DFT results

HfF4(100), ligand transfer F* + AlCl(CH3)2 → Cl* + AlF(CH3)2, which hands Cl to a top Hf atom (originally bonded to 6 F), 1.52 nm² cell
functional: ωB97M-V//r²SCAN+rVV10
remark: not checked against measurements
reactant adsorption energy before reaction (negative means binding): -1.82 eV
overall reaction energy, separated reactants to separated products: 0.01 eV
final-state energy before desorption, relative to the separated reactants: -1.80 eV
ΔE$_{des}$ of the gaseous product: 1.81 eV

an O vacancy near the interface of amorphous Al2O3 on β-Ga2O3(-201), 3.3 Å into the β-Ga2O3 from interface 1, total charge +1, reaction: H in the O vacancy → the vacancy + H on a nearby anion
functional: HSE06 + transition-state theory with a kT/h prefactor
remark: one path at one site in one model; the products have a lower arrangement; not checked against measurements
decadic logarithm of the ZPVE-corrected rate constant of the reverse reaction in s⁻¹ at 125 °C: 9.8
decadic logarithm of the ZPVE-corrected rate constant of the reverse reaction in s⁻¹ at 400 °C: 11.3

gaseous BCl2(O2CH), name: dichloro(formato)borane
functional: binary-encounter-Bethe (BEB) theory on Hartree-Fock orbitals with an ωB97M-V threshold
remark: not checked against measurements
σ$_{ion}$ (total, electron impact, 100 eV): 11.2 Å²
σ$_{ion}$ (total, electron impact, 200 eV): 9.25 Å²
σ$_{ion}$ (total, electron impact, 500 eV): 5.58 Å²
σ$_{ion}$ (total, electron impact, 1000 eV): 3.42 Å²

extra H atom at an interstitial site near the amorphous HfO$_2$/amorphous InGaZn$_4$O$_7$ interface, 1.8 Å into a-HfO$_2$ from interface 1, q = +1: 1 O neighbors, q = -1: 1 Ga + 1 Zn neighbors, E$_F$ = E$_{VBM}$(a-InGaZn$_4$O$_7$), H$_2$ molecule reference
functional: HISS
remark: one site in one model; not checked against measurements
formation energy, charge state +1: -3.55 eV

freestanding (100)-oriented nonpolar Pbcn ZrO$_2$ thin film with a thickness of 6 cation layers, clean surfaces, biaxial strain ε = -1.5%, indices of the 5.0 × 5.6 × 5.2 Å bulk cell
functional: PBEsol on r²SCAN+rVV10 geometries
remark: not checked against measurements; the Pbcn crystal isn't quite a minimum; the film left that phase as it relaxed, and what it became depends on the search
surface excess energy per unit area, averaged over both sides and referenced to the equally strained crystal: 1.171 J m⁻²
E$_{rel}$ (ref. bulk m-phase, P21/c, at zero strain): 505.2 meV per cation
vacuum-level difference ΔE$_{vac}$ between the two sides (absolute value): 0.01 eV

an SnS-type monolayer of SnSe, at -2% biaxial strain, relaxed from a polar start
functional: GGA-PBEsol
remark: not checked against measurements; it has no polar well
valence band edge E$_v$ relative to the vacuum above the top surface: -3.919 eV
conduction band minimum relative to the top vacuum level: -3.382 eV

the reaction SiHI3* → SiHI2* + I* on Si-terminated NiSi2(111)
functional: RPBE//rev-vdW-DF2
remark: the saddle is mainly another motion than the bond's breaking; the reactant is unbound in this method, so this means little
energy barrier for the surface reaction from the adsorbed initial state: 0.43 eV

interstitial N at the coincidence interface of B20 CoSi(001) with Ti-terminated TiN(111), one solute atom per 1.15 nm², matched at 6:15 surface cells, rotated by 0°, TiN strained by 1.5% and -2.4%
functional: r²SCAN
remark: not checked against measurements; an idealized interface, with no sites tried inside the TiN; the host has moments that may be an artifact; the interface was relaxed in a higher electronic state
segregation energy at the most stable site, relative to an interstitial site in bulk CoSi (negative = favourable): -3.70 eV

TiO$_2$ (anatase, 8 f.u.) with 4 of the O sites occupied by F and 1 of the Ti sites vacant, lowest-energy configuration found, zero stress, space group P2, axes of the ideal anatase cell with a ≤ b
functional: PBEsol on r²SCAN+rVV10 geometries
remark: not checked against measurements
average a-axis dynamical effective charge of fluorine: -1.72 e
average Born dynamical charge of F along b: -1.72 e
average Born effective charge of F along the c axis: -1.33 e

amorphous SiO2 with 4.1 F per nm², etch step (*O)2SiF2 + H2O(g) → (*O)SiF2(OH) + *OH (H2O breaking the Si-O back bond), at the Si that starts bonded to F at 1.56, F at 1.58, O at 1.60 and O at 1.61 Å, whose 1.61 Å bond breaks, 1.45 nm² cell
functional: transition-state theory on HSE06-D3(BJ)//r²SCAN+rVV10 with a CCSD(T) cluster correction
remark: r2SCAN+rVV10 missed its lab check on barriers; one patch of a glass that a learned potential made; one site of one small amorphous model; the surface is metastable, as it has a lower form
log base 10 of the number of barrier crossings per second per open site from the gas at 25 °C and 1 Torr: -15.0
log base 10 of the number of barrier crossings per second per open site from the gas at 250 °C and 1 Torr: -7.6
log base 10 of the number of barrier crossings per second per open site from the gas at 600 °C and 1 Torr: -3.5
log base 10 of the per-second reaction rate constant of the adsorbed species at 25 °C: -9.3
log base 10 of the per-second reaction rate constant of the adsorbed species at 250 °C: -0.4

Mo (Im$\bar{3}$m), free-standing (110) slab, 1.12 nm thick,, slab of 5 atomic layers, ordered F adlayer (7.1 atoms/nm²) on the top surface, 300 K, transport along [001]
functional: r²SCAN
remark: not checked against measurements
Sharvin conductance per unit width: 14.3 G₀/nm
specific ballistic conductance G$_b$/A: 0.996 ×10¹⁵ S/m²
per-area ballistic conductance ratio (G/A)/(G/A)_bulk: 0.809
σ/σ$_{bulk}$ (same constant τ): 0.635
ballistic conductance normalized to the clean-film value in the same crystallographic direction: 0.732

dissociative attachment of a free electron to SnH$_3$(SH) (gas phase, products SnH$_2$(SH)⁻ and H)
functional: PBE0-D3(BJ)//ωB97X-D3(BJ)
remark: not checked against measurements
thermochemical reaction threshold ΔE(0 K): 0.75 eV

HF adsorption on Si(100)-2×1 with a single H on each atom of every dimer, adsorbed without dissociation, 0.85/nm²
functional: HSE06-D3//r²SCAN+rVV10
remark: not checked against measurements
adsorption energy, negative when adsorption is favourable: -0.18 eV

gas-phase dissociative electron attachment e⁻ + NiCpH → NiCp⁻ + H
functional: B2GP-PLYP-D3(BJ)//ωB97X-D3(BJ)
remark: not checked against measurements; a ground state's spin is unsure
thermochemical reaction threshold ΔE(0 K): 1.48 eV

second transition state in the aqueous cleavage of the Ge-N bond of Ge(OH)3-NHGeH3 (a cluster model of germanium oxynitride) by H3PO4, 3 further explicit waters, etchant at 1 mol/L, associative path; at this point: Ge-N breaks
functional: ωB97M-V/SMD//B3LYP-D4
Wiberg bond index of the Ge–N bond to the leaving group: 0.10
IAO net charge q(Ge) of the central atom: 1.78 e
intrinsic atomic orbital (IAO) charge of the departing nitrogen: -0.94 e

pristine Pt(111), reaction MoO2Cl2 → MoO2Cl* + Cl* at a full inhibitor layer of trimethoxy(propyl)silane (bound by Si(nPr)(OMe)3 → SiC6H15O3* + ½ H2; 1.8 per nm²), less one molecule per cell,, 1.67 nm² periodic slab model
functional: r²SCAN+rVV10
remark: an unconfirmed saddle
Bader charge on the reacting Mo atom in the transition state: 2.21 e
Bader charge on the reacting Cl atom in the transition state: -0.43 e

a-InGaZnO$_4$ (cooling rate 270 K/ps), Zn atom (bonded to 4 O; 3.68 Å from the defect) at an O vacancy holding one H (charge -1; as H on metal; the missing O was bonded to 2 In and 2 Ga; nearest metals Ga at 2.1 Å, In at 2.4 Å, Ga at 2.4 Å, In at 2.8 Å and In at 3.2 Å)
functional: r²SCAN
remark: not checked against measurements; a learned potential made the glass; it may ionize in a larger cell; metals trap two of the electrons, and in HSE06 such forms are almost never as stable as charge +1; includes a lasting rearrangement of the glass; without the cell's charged background, about 0.2 eV higher per unit of positive charge; with the core hole its sign may differ
initial-state chemical shift of the Zn 1s binding energy from its mean in the defect-free film: -0.01 eV
Zn 1s binding energy shift in the initial-state approximation, relative to the same atom without the defect: -0.15 eV

amorphous multicomponent oxide with In, Ga and Zn cations in a mole ratio of 2:1:2, O atom (bonded to 2 In, 1 Ga and 1 Zn; 3.92 Å from the defect) at interstitial H (charge -1; as H on metal; nearest metals Zn at 1.8 Å, In at 1.8 Å, Zn at 3.0 Å, Ga at 3.0 Å and In at 3.0 Å)
functional: LAK on r²SCAN geometries
remark: such values missed their lab check; a learned potential made the glass; usually not the lowest form at this charge; includes a lasting rearrangement of the glass; the sign means little, as η is near 1
C_Q(¹⁷O): -2.50 MHz

a free-standing (100) film of 8 cation layers cut from tetragonal (P42/nmc) HfO2, indexed on a 3.6 × 3.6 × 5.2 Å cell, with 3 HF taken up on each face per 37 Å² cell
functional: one-shot HSE06 on r²SCAN+rVV10 orbitals and geometries
remark: not checked against measurements; it may have no barrier to the lower form; sensitive to the arrangement of H; only metastable; the k-mesh can miss a band edge
electron affinity E$_{vac}$ − E$_C$ (bulk E$_C$, avg. of both faces): 2.19 eV

gas-phase reaction Zr(OMe)4(CO) → Zr(OMe)4 + CO
functional: r²SCAN-D4//PBE0-D3(BJ)
remark: not checked against measurements
ΔH$_{diss}$(298 K) of the bond: 10.5 kJ mol⁻¹

isolated system of one neutral fluorine atom and one neutral technetium atom, state: lowest found, energy reference: free atoms
functional: scalar-relativistic LDA
remark: not checked against measurements
interaction potential at an internuclear distance of 0.2 Å: 7351.9 eV
interaction potential at an internuclear distance of 0.25 Å: 4578.7 eV
interaction potential at an internuclear distance of 0.3 Å: 2979.1 eV
interaction potential at an internuclear distance of 0.35 Å: 2023.9 eV
interaction potential at an internuclear distance of 0.4 Å: 1431.0 eV
interaction potential at an internuclear distance of 0.45 Å: 1043.7 eV

reaction W(N(CH3)2)2* + H* → W(N(CH3)2)* + HN(CH3)2* on W(110)
functional: harmonic transition-state theory on optB88-vdW//rev-vdW-DF2
remark: the same calculation in rev-vdW-DF2 missed its lab check on barriers; no saddle was found on the path
lg(k$_f$/s⁻¹) at 200 °C, site-normalised, unit coverages: -9.3
lg(k$_f$/s⁻¹) at 300 °C, site-normalised, unit coverages: -5.1
lg(k$_f$/s⁻¹) at 400 °C, site-normalised, unit coverages: -2.1
base-10 logarithm of the per-site reverse rate constant in s⁻¹ at 300 °C and unit coverages: 9.0

adsorbed F atom (F_ad) on free-standing monolayer 1T-SnSe$_2$
functional: HSE
remark: a further charge may be stable; a charge is only barely stable
highest stable charge state: 2 e
stable charge state, min.: -1 e

(N, F) co-doped rutile TiO$_2$ with 1 N and 1 F on O sites in 16 formula units, lowest arrangement found, stress-free, space group Fmm2, the ideal rutile cell's axes a ≤ b
functional: DFT-LDA
remark: the same calculation in PBEsol on the r2SCAN+rVV10 structure missed its lab check
high-frequency dielectric constant along a: 7.32
high-frequency relative permittivity ε$_∞$ in the b direction: 7.32
ε$_∞$ along c: 8.66